With DFT (r2SCAN), we obtain for GeTe (space group R3m) (polar rhombohedral structure, in uniaxial strain normal to (11-20), lateral lattice held) (remark: past the first instability in r2SCAN) a strain energy (at 6% tensile strain) of 25.6 meV/atom, a strain energy (at 9% tensile strain) of 53.3 meV/atom, a strain energy (at 12% tensile strain) of 88.3 meV/atom, a strain energy (at 15% tensile strain) of 128.6 meV/atom, a strain energy (at 18% tensile strain) of 172.5 meV/atom and a strain energy (at 21% tensile strain) of 218.8 meV/atom.

With DFT (r2SCAN), we obtain for an ordered alloy with Sc substituting for 1 of 16 Cu atoms in Cu (copper) (space group Fm-3m, No. 225) (charge-neutral Cu15Sc supercell (Im-3m) under uniaxial tensile stress along [110]) a strain energy (at 7.5% tensile strain) of 15.6 meV/atom and a strain energy (at 10% tensile strain) of 21.6 meV/atom.

With DFT (r2SCAN), we obtain for NbC (niobium carbide) (space group Fm-3m, No. 225) (tensile axis ∥ [111], all other σ_ij = 0) (remark: past the first instability in r2SCAN) a strain energy (at 27.5% tensile strain) of 891.7 meV/atom, a strain energy (at 30% tensile strain) of 1017.5 meV/atom, a strain energy (at 32.5% tensile strain) of 1142.7 meV/atom, a strain energy (at 35% tensile strain) of 1265.9 meV/atom, a strain energy (at 37.5% tensile strain) of 1386.5 meV/atom and a strain energy (at 40% tensile strain) of 1501.3 meV/atom.

Calculations on MoSi2 (molybdenum disilicide) (space group P6222, No. 180) (C40 phase, pure shear stress on the (0001) plane in the [-12-10] direction) with DFT (r2SCAN) (remark: treated as a metal, though r2SCAN gives it a small gap) yield a strain energy (at 1.4% shear strain) of 1.3 meV/atom, a strain energy (at 3.5% shear strain) of 8.0 meV/atom, a strain energy (at 7% shear strain) of 31.7 meV/atom, a strain energy (at 10.5% shear strain) of 70.5 meV/atom, a strain energy (at 14% shear strain) of 123.5 meV/atom and a strain energy (at 17.5% shear strain) of 189.0 meV/atom.

With DFT (r2SCAN), we obtain for WC (space group P-6m2) (WC-type structure, in hydrostatic tension) a strain energy (at 0.8% mean linear strain) of 7.3 meV/atom, a strain energy (at 2% mean linear strain) of 44.1 meV/atom, a strain energy (at 4% mean linear strain) of 165.9 meV/atom, a strain energy (at 6% mean linear strain) of 350.5 meV/atom, a strain energy (at 8% mean linear strain) of 585.4 meV/atom and a strain energy (at 10% mean linear strain) of 859.9 meV/atom.

Calculations on SiC (silicon carbide) (space group P63mc, No. 186) (6H, (0001)[1-100] shear, all other stress components relaxed) with DFT (r2SCAN) yield a strain energy (at 21% shear strain) of 226.9 meV/atom, a strain energy (at 24.5% shear strain) of 298.1 meV/atom, a strain energy (at 26.2% shear strain) of 335.3 meV/atom and a strain energy (at 26.7% shear strain) of 344.7 meV/atom.

With DFT (r2SCAN), we obtain for TiAl (space group P4/mmm) (L10 structure, in shear on (111) along [1-10], other stresses relaxed) (remark: run without spin, though a magnetic state lies lower at the highest stress) a strain energy (at 1.4% shear strain) of 0.6 meV/atom, a strain energy (at 3.5% shear strain) of 3.7 meV/atom, a strain energy (at 7% shear strain) of 13.9 meV/atom, a strain energy (at 10.5% shear strain) of 30.4 meV/atom, a strain energy (at 14% shear strain) of 52.8 meV/atom and a strain energy (at 17.5% shear strain) of 79.9 meV/atom.

With DFT (r2SCAN), we obtain for Ga2O3 (gallium oxide) (space group R-3c, No. 167) (α-Al2O3 structure type, shear plane (0001), shear direction [2-1-10], other σ_ij = 0) a strain energy (at 15.1% shear strain) of 51.7 meV/atom, a strain energy (at 15.8% shear strain) of 55.3 meV/atom, a strain energy (at 16.2% shear strain) of 57.9 meV/atom, a strain energy (at 16.6% shear strain) of 60.4 meV/atom and a strain energy (at 17.5% shear strain) of 63.4 meV/atom.

Calculations on In2O3 (indium oxide) (space group Ia-3, No. 206) (bixbyite-type, [111] tensile loading, all other stress components relaxed) with DFT (r2SCAN) yield a strain energy (at 13.3% tensile strain) of 96.8 meV/atom, a strain energy (at 15% tensile strain) of 115.7 meV/atom and a strain energy (at 17.5% tensile strain) of 142.2 meV/atom.

Calculations on ZnTe (space group F-43m) (in tension along [100], other stresses relaxed) with DFT (r2SCAN) yield a strain energy (at 15% tensile strain) of 96.3 meV/atom, a strain energy (at 17.5% tensile strain) of 131.2 meV/atom, a strain energy (at 20% tensile strain) of 171.1 meV/atom, a strain energy (at 22.5% tensile strain) of 215.8 meV/atom, a strain energy (at 25% tensile strain) of 264.8 meV/atom and a strain energy (at 27.5% tensile strain) of 317.8 meV/atom.

With DFT (r2SCAN), we obtain for CoAl (space group Pm-3m) (in shear on (110) along [1-11], other stresses relaxed) (remark: run without spin, though a magnetic state lies lower at the highest stress) a strain energy (at 21% shear strain) of 140.1 meV/atom, a strain energy (at 24.5% shear strain) of 178.2 meV/atom, a strain energy (at 28% shear strain) of 216.4 meV/atom and a strain energy (at 31.5% shear strain) of 254.1 meV/atom.

With DFT (r2SCAN), we obtain for Mo5Si3 (space group I4/mcm) (W5Si3-type structure, in tension along [110], other stresses relaxed) a strain energy (at 1% tensile strain) of 1.6 meV/atom, a strain energy (at 2.5% tensile strain) of 9.8 meV/atom, a strain energy (at 5% tensile strain) of 36.4 meV/atom, a strain energy (at 7.5% tensile strain) of 75.2 meV/atom and a strain energy (at 10% tensile strain) of 122.7 meV/atom.

Calculations on TaAl3 (tantalum trialuminide) (space group I4/mmm, No. 139) (D0₂₂, isotropic in-plane tension of (110), free to relax along the normal) with DFT (r2SCAN) yield a strain energy (at 12% biaxial strain) of 366.4 meV/atom.

With DFT (r2SCAN), we obtain for TiO2 (space group I41/amd) (anatase structure, in tension along [110], other stresses relaxed) (remark: past the first instability in r2SCAN) a strain energy (at 7.5% tensile strain) of 35.6 meV/atom, a strain energy (at 10% tensile strain) of 62.4 meV/atom, a strain energy (at 12.5% tensile strain) of 96.0 meV/atom, a strain energy (at 15% tensile strain) of 136.0 meV/atom, a strain energy (at 17.5% tensile strain) of 181.7 meV/atom and a strain energy (at 20% tensile strain) of 232.4 meV/atom.

With DFT (r2SCAN), we obtain for V (vanadium) (space group Im-3m, No. 229) (tensile axis ∥ [111], all other σ_ij = 0) a strain energy (at 22.5% tensile strain) of 154.8 meV/atom and a strain energy (at 25% tensile strain) of 198.4 meV/atom.

With r2SCAN+rVV10, we obtain for Sb2Te3 (space group R-3m) (tetradymite structure, in shear on (0001) along [2-1-10], other stresses relaxed) a strain energy (at 5.7% shear strain) of 4.4 meV/atom, a strain energy (at 6.1% shear strain) of 4.9 meV/atom and a strain energy (at 7% shear strain) of 5.9 meV/atom.